Calculated properties

| crystal | case | functional | remark | result |
|---|---|---|---|---|
| V_O–N complex near the a-Al2O3/a-In3GaZn2O8 interface | distance from interface 2 into the amorphous Al2O3: 0.4 Å | TASK | one site in one model; shallow levels aren't counted; includes a wider rearrangement of the stack; a more oxidized form may be more stable | stable charge with the Fermi level at the VBM of amorphous In3GaZn2O8 5 e |
| near-interface N_O in an a-HfO2/a-In3GaZn2O8 stack | 0.5 Å deep in the a-HfO2 layer measured from interface 1, bonded to 2 Hf, 1 In and 1 Zn | HISS | one site in one model; shallow levels aren't counted; includes a wider rearrangement of the stack; a more oxidized form may be more stable | stable charge with the Fermi level at the VBM of amorphous In3GaZn2O8 5 e; stable charge with the Fermi level at the CBM of amorphous In3GaZn2O8 -1 e |